r²SCAN gives non-crystalline Hf0.54Zr0.4Al0.06O1.97 (remark: a learned potential made the glass) an ε_s of 20.3.
r²SCAN with HSE06's shift gives non-crystalline Nb0.5Zr0.5O2.25 (remark: a learned potential made the glass) a calculated E_g (Tauc) of 4.34 eV and a n (λ = 633 nm) of 2.200.
r²SCAN+rVV10 gives non-crystalline Bi0.39Al0.21W0.1Te0.3O1.8 (remark: a learned potential made the glass) a density of 6.542 g cm⁻³, an E of 54.3 GPa, an avg. CN of cations of 4.79, a mean bond length of 2.090 Å and an E_form of -1.77 eV per atom.
r²SCAN predicts that non-crystalline Nb0.17Te0.83O2.08 (remark: a learned potential made the glass) has an ε_s of 27.2.
r²SCAN+rVV10 gives amorphous C53Si38H9 at 2.538 g/cm³ (remark: a learned potential made the glass) an E of 237 GPa, a mean bond length of 1.874 Å, an E_form of 0.258 eV per atom and a p of -6.1 GPa.
r²SCAN+rVV10 predicts that non-crystalline zirconium hafnium lanthanum oxynitride (Zr0.42Hf0.31La0.27O0.932N0.622) (remark: a learned potential made the glass) has a density of 6.964 g cm⁻³, an E of 114 GPa, an avg. CN of cations of 5.97, a mean bond length of 2.255 Å and an E_form of -2.86 eV per atom.
r²SCAN with HSE06's shift gives amorphous La72Ti19Nb9 oxide (remark: a learned potential made the glass) a calculated E_g (Tauc) of 4.69 eV and a n (λ = 633 nm) of 2.128.
r²SCAN with HSE06's shift predicts that amorphous Zr57Hf43 oxynitride with 50% N (remark: a learned potential made the glass) has a calculated E_g (Tauc) of 2.96 eV and a n (λ = 633 nm) of 2.574.